Computed values

* Ag₂Ni₄Si₇ (C2/m): DFT (r2SCAN) mean Bader basin volume (Ni) 13.0 Å³, mean Bader basin volume (Ag) 17.8 Å³, mean Bader basin volume (Si) 13.2 Å³
* NiCrP (Pnma): DFT (r2SCAN) mean Bader basin volume (Cr) 9.9 Å³, mean Bader basin volume (Ni) 10.6 Å³, mean Bader basin volume (P) 15.0 Å³
* InRu₅Ti₄ (P4/mmm): DFT (r2SCAN) mean Bader basin volume (Ti) 9.1 Å³, mean Bader basin volume (Ru) 19.3 Å³, mean Bader basin volume (In) 15.5 Å³
* Eu2BN2I (P21/m): DFT (r2SCAN) mean Bader basin volume (Eu) 21.2 Å³, mean Bader basin volume (B) 3.9 Å³, mean Bader basin volume (N) 21.5 Å³, mean Bader basin volume (I) 47.9 Å³
* MgHgSi2As4 (I-4): DFT (r2SCAN) mean Bader basin volume (Mg) 7.2 Å³, mean Bader basin volume (Hg) 27.2 Å³, mean Bader basin volume (Si) 13.6 Å³, mean Bader basin volume (As) 31.9 Å³
* GaLiK₂Sb₂ (Ibam): r2SCAN+rVV10 mean Bader basin volume (K) 23.7 Å³, mean Bader basin volume (Li) 4.2 Å³, mean Bader basin volume (Ga) 19.6 Å³, mean Bader basin volume (Sb) 53.1 Å³
* Sc6Sn2As (P-62m): DFT (r2SCAN) mean Bader basin volume (Sc) 14.5 Å³, mean Bader basin volume (Sn) 40.5 Å³, mean Bader basin volume (As) 33.5 Å³
* MoYF₆ (R3̄): r2SCAN+U mean Bader basin volume (Y) 12.6 Å³, mean Bader basin volume (Mo) 13.0 Å³, mean Bader basin volume (F) 17.3 Å³